{"compound": "Cu3Ni5", "space_group": "I4/mmm, #139", "method": "DFT-PBE", "formation enthalpy [eV atom⁻¹]": 0.0}
{"compound": "Fe3Sn(0001) surface", "space_group": "P63/mmc, #194", "system": "6.4 Å film", "method": "DFT-PBEsol", "remark": "doubtful", "electronic density of states near the Fermi level (within about 0.2 eV) [states/eV per atom]": 0.708, "spin polarisation near the Fermi level [%]": -27.22}
{"compound": "gallium selenide", "system": "2D form", "method": "HSE06@PBE", "calculated max. energy gap near E_F [eV]": 2.707, "calculated HOMO-LUMO energy gap ΔE_HL [eV]": 2.707}
{"compound": "AlB2As2P", "space_group": "P3m1, #156", "system": "B_Al^× center (site 2 of 2), 48-atom cell", "method": "DFT-PBEsol", "mean radial shift ⟨Δr⟩ of the defect's first neighbours (negative if inward) [Å]": -0.247, "maximum host-atom displacement Δr_max [Å]": 0.272}
{"compound": "SrSnP", "space_group": "P4/nmm, #129", "method": "DFT (r2SCAN)", "formation enthalpy [eV atom⁻¹]": -0.9}
{"compound": "Hg3Zn2Se2Te3", "space_group": "R3m", "method": "MACE-MPA-0 (machine-learned potential)", "formation enthalpy [eV atom⁻¹]": -0.3}
{"compound": "Ge7Si5", "space_group": "P3m1, #156", "system": "P_Si center (site 4 of 5), 1 in 15", "method": "HSE03", "maximum atom-resolved spin moment [μ_B]": 0.046}
{"compound": "Cd3SSe2(110) surface", "space_group": "Cmc21, #36", "system": "12.7 Å film", "method": "DFT-PBE", "VBM depth below vacuum [eV]": 5.9}
{"compound": "AlPb(100) surface", "space_group": "C2/m, #12", "system": "15.8 Å film", "method": "EAM (force field)", "E_surf [J/m2]": 0.5}
{"compound": "Sc3InAlN5", "space_group": "R3m, #160", "system": "Hg_Al center, 1 in 4", "method": "DFT (r2SCAN)", "remark": "doubtful: it includes the strain energy of another functional's geometry", "ΔE_sub [eV]": 6.8}
{"compound": "BaSrZrRuO6", "space_group": "Cm, #8", "method": "MACE-MPA-0 (machine-learned potential)", "formation enthalpy [eV atom⁻¹]": -2.5}
{"compound": "SnGeSiN4", "space_group": "Pm, #6", "system": "Bi_Ge center (site 2 of 2), 1 in 4", "method": "DFT (r2SCAN)", "maximum atom-resolved spin moment [μ_B]": 0.227}
{"compound": "NaBi", "space_group": "P4/mmm", "method": "r2SCAN+rVV10", "electronic density of states near the Fermi level (within about 0.2 eV) [states/eV per atom]": 0.366}
{"compound": "TaW2(10-10) surface", "space_group": "P-3m1, #164", "system": "3.9 Å film", "method": "revPBE", "electronic density of states near the Fermi level (within about 0.2 eV) [states/eV per atom]": 1.198}
{"compound": "ordered Sn0.25Si0.25Ge0.5", "space_group": "Fmm2, #42", "method": "DFT-PBEsol", "volume per atom [A^3/atom]": 20}
{"compound": "ordered In0.375Al0.625N", "space_group": "P3m1, #156", "system": "V_N^× center (site 2 of 8), 48-atom cell, from the pure elements", "method": "MACE-MPA-0 (machine-learned potential)", "ΔE_f [eV]": -0.1}
{"compound": "γ-triphosphorus pentanitride", "system": "Si_P center (4-fold site), 1 in 12", "method": "PET-OMat-S (machine-learned potential)", "ΔE_sub [eV]": -0.2}
{"compound": "CdMnSe2", "space_group": "Cm, #8", "system": "P_Se center (next to 3 Cd and 1 Mn), 1 in 16", "method": "DFT-PBEsol", "ΔE_sub [eV]": 1.6}
{"compound": "RbMoRuAs2(100) surface", "space_group": "I-4m2, #119", "system": "7.8 Å film", "method": "MACE-MPA-0 (machine-learned potential)", "E_surf [J/m2]": 0.9}
{"compound": "In3Ga2P3As2(11-20) surface", "space_group": "R3m, #160", "system": "8.2 Å film", "method": "DFT (LDA)", "electron affinity (EA) [eV]": 4.1}
{"compound": "TaFe", "space_group": "Pm-3m, #221", "method": "DFT (LDA)", "net magnetic moment μ [μ_B/atom]": 0.4}
{"compound": "CoNiAl5(010) surface", "space_group": "Cm, #8", "system": "4.2 Å film", "method": "DFT-PBEsol", "E_surf [J/m2]": 1.5}
{"compound": "Hf2GaSb3", "space_group": "P-4m2", "system": "neutral Sb-on-Hf antisite, 24-atom cell", "method": "DFT-PBE", "electronic density of states near the Fermi level (within about 0.4 eV) [states/eV per atom]": 0.406}
{"compound": "ordered Ga0.4Al0.6As(11-20) surface", "space_group": "Cm, #8", "system": "6.0 Å film", "method": "DFT-PBEsol", "E_surf [J/m2]": 0.8}
{"compound": "Ta2WMoSi8", "space_group": "Cmm2, #35", "system": "Nb_Ta center (site 1 of 2), 25% Nb", "method": "DFT (r2SCAN)", "unit-cell parameter a [Å]": 4.593, "cell parameter along the b axis [Å]": 7.967, "lattice parameter c [Å]": 9.160, "mean dopant–neighbour distance over the 10 closest atoms [Å]": 2.655, "per-atom volume change ΔV/V_0 [%]": 0.062}
{"compound": "Ca2SeSO6", "space_group": "Pmn21, #31", "method": "DFT-PBE", "directional harmonic mean hole mass ⟨1/m_h*⟩⁻¹ [mₑ]": 2.857, "mixing enthalpy with respect to Pnma CaSeO3 and Pnma CaSO3 [meV atom⁻¹]": 6.439}
{"compound": "Ta2MoCo9(0001) surface", "space_group": "R-3m, #166", "system": "12.3 Å film", "method": "DFT-PBEsol", "E_vac − E_F [eV]": 5.0}
{"compound": "bcc gold(110) surface", "system": "6.9 Å film", "method": "DFT (LDA)", "remark": "doubtful", "electronic density of states near the Fermi level (within about 0.2 eV) [states/eV per atom]": 0.302}
{"compound": "Cs2Ag2I3Cl3", "space_group": "Fmm2, #42", "method": "DFT-PBE", "mass per unit volume [g/cm3]": 4.271, "unit-cell parameter a [Å]": 11.47, "cell parameter along the b axis [Å]": 11.62, "average bond length from Ag to its 2 closest atoms [Å]": 2.477}
{"compound": "Hg3AsSe3SI", "space_group": "P63mc, #186", "system": "2D form, 3 layers", "method": "r2SCAN+D3(BJ)", "average electron effective mass [mₑ]": 0.26}
{"compound": "L12 Pt3Ni(111) surface", "space_group": "Pm-3m, #221", "system": "6.7 Å film", "method": "DFT-PBE", "remark": "not the ground state", "nearest-neighbor distance averaged over all atoms [Å]": 2.698, "distance between the top and bottom atomic planes of the slab [Å]": 4.478, "min. internuclear distance [Å]": 2.689}
{"compound": "hexagonal cesium magnesium chloride", "space_group": "P63/mmc, #194", "system": "V_Cl^× center, 30-atom cell", "method": "vdW-DF2", "remark": "doubtful", "cell spin magnetic moment [μ_B]": 0.000, "maximum atom-resolved spin moment [μ_B]": 0.000}